formula  symmetry  functional  result  experiment
Mn2CrO6  P1  r2SCAN+U  calculated density 4.84 g/cm³  -
Ba5Sb3As  P63/mcm  DFT-r2SCAN  calculated density 5.13 g/cm³; energy above the lowest-energy combination of other phases 125 meV atom⁻¹; E_coh 3.50 eV per atom; N(E_F) 0.59 per eV per atom  -
hexagonal LuO3H3  -  r2SCAN+D4  calculated density 6.61 g/cm³; energy above the lowest-energy combination of other phases 5 meV atom⁻¹  -
vacancy-ordered double perovskite PtK2I6  Fm-3m, no. 225  DFT-PBE  calculated density 4.63 g/cm³; energy above the lowest-energy combination of other phases 13 meV atom⁻¹; E_coh 2.43 eV per atom  density = 4.963 g/cm³ (298 K)